With r²SCAN ΔSCF on r²SCAN+rVV10 geometries, we obtain for a surface O atom (bonded to 3 La, and to W of the adsorbate; 0.7 Å below the adsorbate-free surface's top heavy atom) beside the adsorbed product of the step O-H* + WF6 → O-WF5* + HF on hydroxylated h-La2O3(0001) with 10.0 OH nm⁻² (0.83 nm⁻² coverage) (remark: its lab check passed, but had no case like this; one of several forms of this termination; the surface is metastable, as it has a lower form; the substrate's O line converged slowly; the product may have lower forms; a little less sure, as it converged slowly) a core-level O 1s binding-energy shift (relative to the substrate's own line) of 1.88 eV and a final-state (screening) part of the O 1s shift (relative to the substrate's own line) of 0.38 eV.

With PBEsol ΔSCF on HSE06 geometries, we obtain for an O atom (bonded to 3 Hf at 1.99 to 2.14 Å; 2.2 Å from the defect's centre; 5.0 Å into the amorphous HfO2 from the other interface) at interstitial H (charge -1; 5.2 Å into the amorphous HfO2 from the interface) in a stack of all-amorphous HfO2-on-SiO2 stack (remark: atoms' shifts narrowly missed their lab check; one small model of the interface; includes a wider rearrangement of the stack) a core-level O 1s binding-energy shift (relative to the mean line inside the amorphous HfO2 without the defect) of -0.36 eV, an initial-state part of the O 1s shift (relative to the mean line inside the amorphous HfO2 without the defect) of -0.30 eV and a final-state (screening) part of the O 1s shift (relative to the mean line inside the amorphous HfO2 without the defect) of -0.06 eV.

With r²SCAN ΔSCF on r²SCAN+rVV10 geometries, we obtain for an O atom (bonded to C, and to Hf of the surface) of intact adsorbed HCOOH on hydroxylated monoclinic HfO2(001) surface (7.6 bridging OH/nm²) (0.95 nm⁻² coverage) (remark: not checked against measurements; at best metastable, as a reacted form is lower) a core-level O 1s binding-energy shift (relative to O bonded to C in gaseous HCOOH) of -0.68 eV, an initial-state part of the O 1s shift (relative to O bonded to C in gaseous HCOOH) of 1.06 eV and a final-state (screening) part of the O 1s shift (relative to O bonded to C in gaseous HCOOH) of -1.74 eV.

Calculations on an O atom (bonded to 2 Si at 1.60 to 1.67 Å with an angle of 119°; 4.6 Å from the defect's centre; 1.8 Å into the amorphous SiO2 from the interface) at an O vacancy with 2 La in place of Hf and Zr beside it (charge 0; 0.8 Å into the orthorhombic Hf0.5Zr0.5O2 from the interface) in a stack of orthorhombic Hf0.5Zr0.5O2(100) film on an amorphous SiO2 substrate with HSE06 ΔSCF (remark: atoms' shifts narrowly missed their lab check; one small model of the interface; the alloy is an ordered stand-in; includes a wider rearrangement of the stack; atoms move off their sites) yield a core-level O 1s binding-energy shift (relative to the same atom without the defect) of 2.38 eV.

Calculations on an O atom (neighbours Ga at 1.81 Å (which has 4 O), Ga at 2.03 Å (6 O), Ga at 2.05 Å (5 O), Ga at 2.19 Å (5 O); 2.34 Å from the defect) at an O vacancy (charge +2; the missing O was bonded to 3 Ga; nearest metals Ga at 2.1 Å, Ga at 2.5 Å, Ga at 2.8 Å, Ga at 3.1 Å and Ga at 3.2 Å) in a-InGaO (In:Ga = 1:5) with HSE06 ΔSCF on r²SCAN geometries (remark: not checked against measurements; a learned potential made the glass; without the cell's charged background, about 0.2 eV higher per unit of positive charge) yield a core-level O 1s binding-energy shift (relative to its element's mean in the defect-free film) of 0.38 eV.